- amorphous SiO2 with 4.1 OH per nm², Mo(CO)6 adsorbed on a full inhibitor layer of pivalic acid (bound by tBuCOOH + OH* → C5H9O2* + H2O; 2.8 per nm²), 1.45 nm² cell: transition-state theory on optB88-vdW//r²SCAN+rVV10 (remark: not checked against measurements; one patch of a glass that a learned potential made; the slab has a lower form; with estimated vibrations) Arrhenius E_des for intact molecular desorption at 250 °C 0.63 eV, log10 of the molecular desorption rate constant in s⁻¹ at 150 °C 8.9, log10 of the molecular desorption rate constant in s⁻¹ at 250 °C 10.4, log10 of the molecular desorption rate constant in s⁻¹ at 350 °C 11.3
- an N dangling bond (backed by three Ga) near the interface of Al2O3 on GaN(0001), 1.1 Å into the GaN from interface 2, the N face, (000-1), of GaN against Al2O3, total charge 0, reaction: N-H → bare N + H on a nearby anion: HSE06 hybrid DFT (remark: one path at one site in one model; not checked against measurements) forward activation energy 2.18 eV, energy of the transition state relative to the final state 0.04 eV, energy change of the reaction (products minus reactants) 2.14 eV
- O interstitial in amorphous In-Ga-O (In:Ga = 1:1), at a site where it rests at charge 0 as a peroxide ion, with O bonded to Ga at 1.92 Å, Ga at 2.08 Å, In at 2.56 Å, and O bonded to Ga at 2.07 Å, In at 2.12 Å: DD-PBE0 (remark: a learned potential made the glass; not checked against measurements, and a related check on crystals missed; a single hole may be bound too weakly; one site in one model) trap depth Ec − Et (0/-) 0.94 eV, trap depth Ec − Et (-/2-) 1.28 eV, trap level Et − Ev (0/-) 2.83 eV, trap level Et − Ev (-/2-) 2.50 eV
- gas-phase reaction AlCl2(NiPr2) → AlCl2 + NiPr2: PBE0-D3(BJ) (remark: not checked against measurements) BDE at 298 K 361.9 kJ mol⁻¹, ΔS_rxn at 298 K and 1 bar 199 J/(mol K)
- gas-phase reaction ZnMe(hfac) → ZnMe + hfac, hfac: hexafluoroacetylacetonato: a collision-limit estimate on PBE0-D3(BJ) (remark: not checked against measurements) upper-bound log10 k(p→∞) at 200 °C, with k in s⁻¹ -27.4, upper-bound log10 k(p→∞) at 300 °C, with k in s⁻¹ -19.2, upper-bound log10 k(p→∞) at 400 °C, with k in s⁻¹ -13.5
- formation of GeHF2(GeH3) and H2 from HF and GeH2F(GeH3) in aqueous solution, solutes in molecular (undissociated) form, 1 M in pure water, implicit solvation only: LC-ωPBE-D3(BJ)/SMD//B3LYP-D4 (remark: checked against only a few measurements; the continuum hydrates HF too weakly) reaction Gibbs energy ΔrG at 25 °C -38.7 kJ mol⁻¹
- Sc-substituted polar orthorhombic ZrO2 with Sc on 6.25% of cation sites and 1.56% of the O sites vacant to compensate it, εxx = εyy = -2% referred to the polar phase's (111) plane, this phase's own lowest-energy orientation, one SQS realization, Zr30Sc2O63: DFT-LDA (remark: not checked against measurements) shortest lattice parameter of the pseudocubic cell 4.983 Å, intermediate edge length of the pseudocubic cell 5.013 Å, pseudocubic long-axis length 5.156 Å
- SiH3OH on the (111) surface of molybdenum: RPBE//rev-vdW-DF2 (remark: the same calculation in rev-vdW-DF2 missed its lab check) surface binding energy of the adsorbate, Eb (negative if bound) -1.09 eV, formation energy taking H2O(g), SiH4(g) and H2(g) as reference states -1.59 eV